Crystal; Space group; Method; Remark; Energy of mixing from Pt3PdNi2Si6 and Pt3PdCo2Si6 in the Pmm2 structure [meV/atom]
Pt3PdCoNiSi6; Pm, no. 6; SOGGA; doubtful; -18.11